We ran PBEsol on HSE06 geometries on Fe incorporated on the Si sublattice in 3C-silicon carbide (3C, +2 charge state, spin-1, nearly tetrahedral (Td) symmetry) (remark: may be spin-contaminated) and found that its net spin on all the C atoms is 0.10 electrons, its net spin on all the Fe atoms is 1.70 electrons and its net spin on all the Si atoms is 0.20 electrons.